DFT results

*MoO2Cl2 → *MoOCl2 + *O on Mo(110) predosed with silicon to 10.7 atoms nm⁻², surface cell area 1.12 nm²
functional: RPBE//rev-vdW-DF2
remark: an adsorbed state may be short-lived; the barrier may be too high, as the path starts above the reactants' lowest state; the saddle has no imaginary mode on a rigid slab; the surface itself rearranges
activation energy (E_a) relative to the adsorbed reactant state: 0.58 eV

reaction Rh(C2H4)2(Cp)* → Rh(cyclo[CCHCHCHCH])(C2H4)2* + H* on Rh(111) precovered with 10.2 O per nm², surface cell area 1.57 nm²
functional: optB88-vdW//rev-vdW-DF2
remark: the same calculation in rev-vdW-DF2 missed its lab check on clean surfaces' barriers; includes a transfer of charge that depends on the cell, and is probably overstated
activation energy (E_a) relative to the adsorbed reactant state: 0.74 eV

reaction Ru(dmbd)(CO)3* → Ru(dmbd)(CO)2* + CO* on Ru(0001), dmbd: 2,3-dimethylbutadiene
functional: RPBE//rev-vdW-DF2
remark: a ligand is bound by another atom than usual; the top lies below the separated reactants or products
activation energy (E_a) relative to the adsorbed reactant state: -0.03 eV